Computed values

[r2SCAN ΔSCF on r2SCAN+rVV10 geometries] bare NiAl(110), surface Ni atom (bonded to H, 6 Al and 3 Ni, and to As of the adsorbate; level with the adsorbate-free surface's top heavy atom; one of 2 alike) beside reacted AsH3 (split into AsH (on Al and Ni) and 2 × H (on Ni)), coverage 1.08 per nm² (remark: its lab check passed, but had no case like this; other products may be lower): binding energy Eb of the nickel 2p3/2 level with respect to the Fermi energy after calibration to one experimental line = 852.88 eV, Ni 2p3/2 chemical shift referenced to the substrate's own Ni 2p3/2 line = 0.01 eV, initial-state contribution to the substrate-referenced nickel 2p3/2 binding-energy shift = -0.05 eV, Ni 2p3/2 XPS shift due to final-state effects, measured from the substrate's own peak = 0.06 eV
[PBEsol ΔSCF on r2SCAN+rVV10 geometries] pristine NiSi(010) in the Pnma setting with b as the smallest lattice parameter, surface Ni atom (bonded to 5 Si, and to Cl of the adsorbate; level with the adsorbate-free surface's top heavy atom) beside intact adsorbed MoCl5, adsorption density 0.89 nm⁻² (remark: its lab check passed, but had no case like this; the thin slab distorts; the surface is metastable, as it has a lower form; partly dissociated, with a bond stretched by over 18%; its calibration, in a metal, may not carry over; at best metastable, as a reacted form is lower): binding energy Eb of the nickel 2p3/2 level with respect to the Fermi energy after calibration to one experimental line = 852.61 eV